Calculated properties

Within DFT (r2SCAN), MnCu3 intermetallic (Pmmn) is found to have an ω_p of 6.62 eV, a root-mean-square Fermi velocity of 7.62 ×10⁵ m/s, a resistivity–mean free path product (ρλ) of 9.60 ×10⁻¹⁶ Ω m², a minimum plasma frequency of 6.21 eV, a maximum plasma frequency of 7.19 eV and a ρ_0λ along the best axis of 8.46 ×10⁻¹⁶ Ω m². TiTaMo (C2/m) was studied in DFT (r2SCAN), where its ω_p equals 4.08 eV, its root-mean-square Fermi velocity equals 3.45 ×10⁵ m/s, its resistivity–mean free path product (ρλ) equals 11.3 ×10⁻¹⁶ Ω m², its minimum plasma frequency equals 3.69 eV, its maximum plasma frequency equals 4.58 eV and its ρ_0λ along the best axis equals 9.21 ×10⁻¹⁶ Ω m².